DFT results

| crystal | space group | system | method | remark | result |
|---|---|---|---|---|---|
| TiPt2SSe5 | P3m1 | Sb substituting for S, 1 in 4 | GFN1-xTB (tight binding) | - | DOS within ~0.4 eV of E$_{F}$ 1.005 states/eV per atom |
| CaP$_{2}$N$_{4}$ | Cc, no. 9 | neutral calcium-site vacancy, 28-atom host supercell | r2SCAN+D3(BJ) | doubtful | total spin magnetic moment of the cell 0.440 μB; max. atomic spin moment m$_{s}$ 0.203 μB |
| Pd$_{2}$Au$_{2}$Cu | C2/m, no. 12 | cadmium atom occupying a palladium lattice site (next to 7 Au, 3 Cu and 2 Pd), 8.33% Cd-doped | BEEF-vdW | doubtful: the average over energy may be far from the value at the Fermi level itself, and can even change the other way | DOS within ~0.4 eV of E$_{F}$ 0.416 states/eV per atom |
| Li$_{2}$CdGeO$_{4}$ | Pmn2$_{1}$, no. 31 | mercury atom occupying a cadmium lattice site, site fraction 1/4 | LAK | - | median optical transition energy E$_{med}$ 9.796 eV |
| CdIn$_{2}$O$_{4}$ (cadmium indate) | I4$_{1}$/amd, no. 141 | molybdenum atom occupying a cadmium lattice site, site fraction 1/4 | DD-PBE0 | doubtful: the moment doesn't fit the electron count, so bands are partly filled on this k-mesh | calculated largest energy gap near the Fermi level 1.820 eV; calculated electronic gap between occupied and empty levels 0.000 eV; total spin magnetic moment of the cell 2.5 μB; max. atomic spin moment m$_{s}$ 1.290 μB |
| W₂CrTeO₁₂ | P1, No. 1 | - | DD-r2SCANH | - | calculated largest energy gap near the Fermi level 3.648 eV; calculated electronic gap between occupied and empty levels 3.648 eV |
| (1 1 0) MgTiAu$_{4}$ surface | P4/mmm, no. 123 | 7.2 Å thick film | r2SCAN | - | mean nearest-neighbour distance 2.761 Å; separation of the film's two opposite outermost atomic planes 5.049 Å; minimum nearest-neighbour distance 2.715 Å |
| Ba$_{3}$RuFe$_{2}$O$_{9}$ | P-3m1, no. 164 | - | HSE06 | - | DOS within ~0.4 eV of E$_{F}$ 0.086 states/eV per atom; spin polarisation in the vicinity of the Fermi level 99.26 %; max. atomic spin moment m$_{s}$ 3.946 μB |
| CaAuInGa | C2/m, no. 12 | - | HSE06 | - | DOS within ~0.2 eV of E$_{F}$ 0.254 states/eV per atom |
| Sr$_{2}$ZrAlO$_{6}$ | Fm-3m, no. 225 | neutral oxygen-site vacancy, relative to the pure elements, supercell of 30 atoms | r2SCAN | doubtful | defect formation energy 0.25 eV |
| Ca$_{2}$RhNiGe$_{2}$ | P-4m2, no. 115 | silver atom occupying a rhodium lattice site, site fraction 1/4 | r2SCAN | - | DOS within ~0.4 eV of E$_{F}$ 0.680 states/eV per atom |
| Pd$_{3}$In$_{7}$ | Im-3m, no. 229 | tin atom occupying an indium lattice site (4-fold site), site fraction 1/28 | PBEsol | - | DOS within ~0.4 eV of E$_{F}$ 0.224 states/eV per atom |
| CuZnCdInS$_{4}$ | I-4, no. 82 | - | PET-OMat-S (machine-learned potential) | - | volume 22.3 Å³ per atom |
| (1 0 0) Ca$_{3}$HfZr$_{2}$N$_{6}$ surface | C2/m, no. 12 | 21.1 Å thick film | HSE06 | - | valence band maximum below the vacuum level 3.79 eV |
| BaY$_{3}$Ru | Pmma, no. 51 | - | r2SCAN | - | DOS within ~0.2 eV of E$_{F}$ 0.862 states/eV per atom |
| Cu$_{2}$As$_{2}$ClF$_{9}$ | P1, no. 1 | middle impurity pair | r2SCAN+rVV10 | not the ground state | calculated largest energy gap near the Fermi level 2.321 eV; calculated electronic gap between occupied and empty levels 1.257 eV |